tetragonal InRhHf$_2$ (P4/mmm) by r2SCAN -> average Bader volume of Hf 15.8 Å^3, average Bader volume of Rh 21.0 Å^3, average Bader volume of In 24.8 Å^3
rhombohedral Sn$_3$PS$_4$F$_3$ (R3) by r2SCAN -> average Bader volume of Sn 28.8 Å^3, average Bader volume of P 10.3 Å^3, average Bader volume of S 30.7 Å^3, average Bader volume of F 15.8 Å^3
hexagonal RhFe$_3$Nb$_2$ (P6$_3$/mmc) by r2SCAN -> average Bader volume of Nb 14.9 Å^3, average Bader volume of Fe 12.5 Å^3, average Bader volume of Rh 17.7 Å^3
orthorhombic Zn$_9$Au$_4$Ti$_{11}$ (Cmmm) by r2SCAN -> average Bader volume of Ti 11.8 Å^3, average Bader volume of Au 23.4 Å^3, average Bader volume of Zn 17.9 Å^3
Ti2Pt2Ag (P4/mbm) by r2SCAN -> average Bader volume of Ti 9.8 Å^3, average Bader volume of Pt 21.9 Å^3, average Bader volume of Ag 19.1 Å^3
tetragonal AgPt$_{12}$Sb$_3$ (P4/mmm) by r2SCAN -> average Bader volume of Pt 17.0 Å^3, average Bader volume of Ag 13.8 Å^3, average Bader volume of Sb 15.0 Å^3
InMo4S8 (F-43m) by r2SCAN -> average Bader volume of In 17.7 Å^3, average Bader volume of Mo 13.1 Å^3, average Bader volume of S 21.9 Å^3
C14H18N4O4S2 (P-1) by r²SCAN+rVV10 -> average Bader volume of C 10.1 Å^3, average Bader volume of H 5.7 Å^3, average Bader volume of O 16.6 Å^3, average Bader volume of N 18.3 Å^3, average Bader volume of S 17.7 Å^3
monoclinic VTeS (C2/m) by r²SCAN+rVV10 -> average Bader volume of V 10.0 Å^3, average Bader volume of Te 31.4 Å^3, average Bader volume of S 23.8 Å^3
orthorhombic InZnLaSe$_3$ (Cmcm) by r²SCAN+rVV10 -> average Bader volume of La 21.7 Å^3, average Bader volume of Zn 14.4 Å^3, average Bader volume of In 29.6 Å^3, average Bader volume of Se 34.8 Å^3
tetragonal InZn$_8$Ni$_4$ (I4/mmm) by r2SCAN -> average Bader volume of Ni 12.8 Å^3, average Bader volume of Zn 13.3 Å^3, average Bader volume of In 18.8 Å^3
tetragonal MgCaBa (P4/nmm) by r2SCAN -> average Bader volume of Ba 42.0 Å^3, average Bader volume of Ca 24.5 Å^3, average Bader volume of Mg 69.7 Å^3
tetragonal Ni$_2$BaSbAs (P4/nmm) by r2SCAN -> average Bader volume of Ba 24.1 Å^3, average Bader volume of Ni 15.2 Å^3, average Bader volume of Sb 27.3 Å^3, average Bader volume of As 20.8 Å^3
tetragonal ordered ZnGa$_{0.5}$Al$_{4.5}$ (P4/mmm) by r2SCAN -> average Bader volume of Zn 17.4 Å^3, average Bader volume of Ga 20.1 Å^3, average Bader volume of Al 14.9 Å^3
orthorhombic In$_6$YLa$_5$ (Immm) by r2SCAN -> average Bader volume of La 26.3 Å^3, average Bader volume of Y 19.1 Å^3, average Bader volume of In 35.2 Å^3
Na6CdF12 (R-3) by r2SCAN -> average Bader volume of Na 8.3 Å^3, average Bader volume of Cd 13.4 Å^3, average Bader volume of F 16.4 Å^3
Y4MgSn4 (Pnma) by r2SCAN -> average Bader volume of Y 18.1 Å^3, average Bader volume of Mg 7.9 Å^3, average Bader volume of Sn 40.3 Å^3
tetragonal MnVTa$_2$ (P4/mmm) by r2SCAN -> average Bader volume of Ta 16.8 Å^3, average Bader volume of V 12.4 Å^3, average Bader volume of Mn 14.1 Å^3
trigonal WScAcO$_6$ (P$\bar{3}$1c) by r2SCAN -> average Bader volume of Sc 8.3 Å^3, average Bader volume of Ac 22.7 Å^3, average Bader volume of W 8.6 Å^3, average Bader volume of O 15.2 Å^3
tetragonal In$_5$Ti$_2$ (P4/mbm) by r2SCAN -> average Bader volume of Ti 13.3 Å^3, average Bader volume of In 24.9 Å^3
orthorhombic AsTe$_3$ (Cmmm) by r²SCAN+rVV10 -> average Bader volume of As 23.5 Å^3, average Bader volume of Te 30.2 Å^3
monoclinic C$_5$H$_7$Cl$_3$N$_2$O (P2$_1$/c) by r²SCAN+rVV10 -> average Bader volume of C 9.0 Å^3, average Bader volume of H 3.3 Å^3, average Bader volume of O 19.0 Å^3, average Bader volume of N 15.5 Å^3, average Bader volume of Cl 31.1 Å^3
La2CuScTe5 (Cmc21) by r²SCAN+rVV10 -> average Bader volume of La 23.0 Å^3, average Bader volume of Cu 15.6 Å^3, average Bader volume of Sc 11.8 Å^3, average Bader volume of Te 37.5 Å^3
tetragonal ordered PdIn$_{0.75}$Al$_{0.25}$ (P4/mmm) by r2SCAN -> average Bader volume of Pd 19.3 Å^3, average Bader volume of In 16.4 Å^3, average Bader volume of Al 6.8 Å^3
tetragonal CuZrSiAs (P4/nmm) by r2SCAN -> average Bader volume of Zr 13.8 Å^3, average Bader volume of Cu 12.1 Å^3, average Bader volume of Si 18.4 Å^3, average Bader volume of As 20.3 Å^3
cubic PtIrZrSc (F$\bar{4}$3m) by r2SCAN -> average Bader volume of Sc 9.9 Å^3, average Bader volume of Zr 12.8 Å^3, average Bader volume of Ir 24.7 Å^3, average Bader volume of Pt 23.7 Å^3
AuHf3N2 (P6_3/mmc) by r2SCAN -> average Bader volume of Au 25.2 Å^3, average Bader volume of Hf 12.3 Å^3, average Bader volume of N 12.2 Å^3
orthorhombic AuLa$_5$Se$_4$ (Immm) by r²SCAN+rVV10 -> average Bader volume of La 23.4 Å^3, average Bader volume of Au 37.0 Å^3, average Bader volume of Se 33.0 Å^3
monoclinic C$_{11}$H$_{21}$NO$_4$ (P2$_1$) by r²SCAN+rVV10 -> average Bader volume of C 7.4 Å^3, average Bader volume of H 6.0 Å^3, average Bader volume of O 15.6 Å^3, average Bader volume of N 10.6 Å^3
tetragonal GaAg$_{15}$Mg$_4$ (P4/mmm) by r2SCAN -> average Bader volume of Mg 6.2 Å^3, average Bader volume of Ag 20.4 Å^3, average Bader volume of Ga 15.8 Å^3
Pd8Ga2Se (C2/m) by r2SCAN -> average Bader volume of Pd 16.3 Å^3, average Bader volume of Ga 11.1 Å^3, average Bader volume of Se 15.7 Å^3
Mg2Ni3Si2 (Pmma) by r2SCAN -> average Bader volume of Mg 5.9 Å^3, average Bader volume of Ni 15.5 Å^3, average Bader volume of Si 20.2 Å^3